First-principles data

crystal & system & theory & remark & result \\
\hline
incoming H atom adsorbed on Mo(321) with 9.0 C per nm² already on the surface & 1.11 nm² cell & r²SCAN+rVV10//rev-vdW-DF2 & the same calculation in rev-vdW-DF2 missed its lab check on clean surfaces; the surface itself rearranges; the search may have missed a lower arrangement of the layer; may include a further rebuilding of the surface & E$_{form}$ (ref. H$_{2}$(g)) -0.66 eV; change in adsorption energy relative to the clean surface (positive = weaker binding) 0.24 eV \\
cyclo[C(C)CCHC(CC)CHCH] adsorbed on Ru(0001) precovered with 9.8 O per nm² & 1.02 nm² cell & RPBE//rev-vdW-DF2 & the same calculation in rev-vdW-DF2 missed its lab check on clean surfaces; the layer rearranges into a higher form than its reference, and a lower one may exist & energy of formation from CH$_{4}$(g) and H$_{2}$(g) 16.93 eV; change in adsorption energy relative to the clean surface (positive = weaker binding) 3.69 eV \\
an interstitial O2 molecule in amorphous In-Ga-Zn oxide (In:Ga:Zn = 2:3:1) & at a site beside a void where it rests at charge 0 as a triplet O2 molecule, with O bonded to no metal, and O bonded to no metal, Fermi level at the conduction band minimum, against O2 gas & r2SCAN & a learned potential made the glass; not checked against measurements, and a related check on crystals missed; without dispersion; one site in one model & defect formation energy, q = 0 -0.09 eV; defect formation energy, q = -1 -0.27 eV; defect formation energy, q = -2 -0.47 eV \\
N on O's site in amorphous In-Ga-Zn oxide (In:Ga:Zn = 1:4:1) & at an O site originally bonded to Ga at 1.88 Å, Ga at 1.89 Å, Ga at 2.00 Å, Fermi level at the conduction band minimum, against ½N2 and ½O2 & HSE06 & a learned potential made the glass; not checked against measurements, and a related check on crystals missed; one site in one model; may include the glass's own relaxation & defect formation energy, q = -1 3.36 eV \\
adsorbed W(CO)$_{5}$ on W(110) & - & optB88-vdW//rev-vdW-DF2 & the same calculation in rev-vdW-DF2 missed its lab check & formation energy relative to W(s), CH$_{4}$(g), H$_{2}$O(g) and H$_{2}$(g) 4.40 eV \\
IrO adsorbed on Ir(111) precovered with 7.8 O per nm² & 1.03 nm² cell & rev-vdW-DF2 & this method missed its lab check on clean surfaces & E$_{form}$ (ref. Ir(s), H$_{2}$O(g), H$_{2}$(g)) 2.50 eV; change in adsorption energy relative to the clean surface (positive = weaker binding) 1.23 eV \\
F on O's site in amorphous In-Zn oxide (In:Zn = 5:1) & at an O site originally bonded to In at 2.08 Å, In at 2.13 Å, In at 2.17 Å, In at 2.27 Å, Fermi level at the conduction band minimum, against ½F2 and ½O2 & r2SCAN & a learned potential made the glass; not checked against measurements; one site in one model; includes a lasting rearrangement of the glass & defect formation energy, q = +1 -1.67 eV \\
fluorine incorporated in place of oxygen in an amorphous oxide of In, Ga and Zn in the atomic ratio 5:1:6 & at an O site originally bonded to Zn at 1.97 Å, In at 2.05 Å, In at 2.12 Å, Zn at 2.33 Å, Fermi level at the conduction band minimum, against ½F2 and ½O2 & r2SCAN & a learned potential made the glass; not checked against measurements; one site in one model & defect formation energy, q = +1 -1.45 eV \\
Ti(N(CH3)2) adsorbed on Si/Ti-terminated C54-TiSi2(131) (axes a < b < c) & - & r²SCAN+rVV10//rev-vdW-DF2 & the same calculation in rev-vdW-DF2 missed its lab check & formation energy relative to Ti(s), CH$_{4}$(g), NH$_{3}$(g) and H$_{2}$(g) 0.41 eV \\
O-site N in amorphous In-Ga mixed oxide ([In]:[Ga] = 2:1) & at an O site originally bonded to Ga at 1.81 Å, In at 2.14 Å, In at 2.28 Å, Fermi level at the conduction band minimum, against ½N2 and ½O2 & HISS & a learned potential made the glass; not checked against measurements, and a related check on crystals missed; one site in one model & defect formation energy, q = +1 6.00 eV; defect formation energy, q = -1 3.83 eV \\
Cl on O's site in amorphous In-Ga-Zn oxide (In:Ga:Zn = 1:3:2) & at an O site originally bonded to Ga at 1.85 Å, In at 2.06 Å, In at 2.12 Å, Zn at 2.47 Å, Fermi level at the conduction band minimum, against ½Cl2 and ½O2 & HSE06 (relaxed in HSE06) & a learned potential made the glass; not checked against measurements; one site in one model; includes a lasting rearrangement of the glass & defect formation energy, q = -1 2.48 eV \\
Ti(CH$_{3}$CH(CH$_{3}$)O) bound to the mixed N–Ti termination of TiN(100) & - & RPBE//rev-vdW-DF2 & the same calculation in rev-vdW-DF2 missed its lab check & formation energy relative to Ti(s), CH$_{4}$(g), H$_{2}$O(g) and H$_{2}$(g) 3.19 eV \\
Al(N(CH3)3) adsorbed on Cu(111) & - & rev-vdW-DF2 & this method missed its lab check & formation energy relative to Al(s), CH$_{4}$(g), NH$_{3}$(g) and H$_{2}$(g) 1.63 eV \\
amorphous InGaZnO$_{4}$ (quenching rate = 270 K/ps) containing one interstitial O$_{2}$ molecule & at a site beside a void where it rests at charge 0 as a triplet O2 molecule, with O bonded to In at 2.60 Å, and O bonded to Zn at 2.37 Å, Fermi level at the conduction band minimum, against O2 gas & DD-PBE0 & a learned potential made the glass; not checked against measurements, and a related check on crystals missed; without dispersion; one site in one model & defect formation energy, q = 0 1.41 eV; defect formation energy, q = -1 -0.07 eV; defect formation energy, q = -2 -1.07 eV \\
interstitial F in amorphous In-Ga-Zn-O with an In:Ga:Zn atomic ratio of 1:2:1 & at a site where it rests at charge -1 as a fluoride ion, with F bonded to Ga at 1.94 Å, Ga at 2.03 Å, Fermi level at the conduction band minimum, against ½F2 & DD-PBE0 & a learned potential made the glass; not checked against measurements; one site in one model & defect formation energy, q = -1 -4.17 eV \\
H2O impurity (one molecule, intact or as two OH) in amorphous 2:1:3 In-Ga-Zn oxide & mean over sites beside voids, Fermi level at the conduction band minimum, against water vapour & r2SCAN & a learned potential made the glass; not checked against measurements, and a related check on crystals missed; without dispersion & formation energy (charge 0, as two hydroxyls) -1.21 eV; formation energy (charge 0, as a whole molecule) -0.48 eV \\
AlCp adsorbed on Al-terminated Al3Ti(110) & - & r²SCAN+rVV10//rev-vdW-DF2 & the same calculation in rev-vdW-DF2 missed its lab check & formation energy (against AlCp(g)) -2.32 eV; E$_{form}$ (ref. Al(s), CH$_{4}$(g), H$_{2}$(g)) 5.42 eV \\
SiI$_{2}$CH$_{2}$CHCH$_{2}$–NiSi(010) adsorption system (nickel/silicon surface termination, Miller indices in the b < a < c setting) & - & RPBE//rev-vdW-DF2 & the same calculation in rev-vdW-DF2 missed its lab check & ΔE$_{form}$ (ref. CH$_{4}$(g), SiH$_{4}$(g), HI(g), H$_{2}$(g)) 0.62 eV \\
an O vacancy in amorphous In-Ga oxide (In:Ga = 3:1) & mean over sites, Fermi level at the conduction band minimum, against ½O2 & DD-PBE0 & a learned potential made the glass; not checked against measurements & defect formation energy, q = +2 3.23 eV \\
CHOH on the Al-terminated (100) surface of RuAl & - & r²SCAN+rVV10//rev-vdW-DF2 & the same calculation in rev-vdW-DF2 missed its lab check & formation energy referenced to gas-phase CH$_{4}$, H$_{2}$O and H$_{2}$ 1.99 eV \\
O vacancy near the amorphous Al$_{2}$O$_{3}$/amorphous In$_{3}$GaZn$_{2}$O$_{8}$ interface & 4.2 Å into the amorphous In3GaZn2O8 from interface 2, at a site bonded to 3 In, Fermi level at the VBM of amorphous In3GaZn2O8, against O2 molecules & HISS & one site in one model; not checked against measurements & formation energy (q = +1) 1.41 eV; formation energy (q = 0) 3.90 eV \\
CoH(PF$_{3}$)* on Al/Co-terminated CoAl(110) & - & rev-vdW-DF2 & this method missed its lab check; a ligand is bound by another atom than usual; the program warned about an electronic state; some starts fell apart, so it may be short-lived & formation energy relative to Co(s), HF(g), PH$_{3}$(g) and H$_{2}$(g) -2.31 eV \\
adsorbed N atom on γ-TiAl(110) with Al termination & - & rev-vdW-DF2 & this method missed its lab check & energy of formation from NH$_{3}$(g) and H$_{2}$(g) -1.25 eV \\
an interstitial O2 molecule in amorphous In-Zn oxide (In:Zn = 1:5) & at a site beside a void where it rests at charge -1 as a superoxide ion, with O bonded to Zn at 2.11 Å, Zn at 2.12 Å, and O bonded to Zn at 2.22 Å, Fermi level at the conduction band minimum, against O2 gas & r2SCAN & a learned potential made the glass; not checked against measurements, and a related check on crystals missed; without dispersion; one site in one model; in a larger cell the conduction band may take its electrons & defect formation energy, q = -2 0.96 eV \\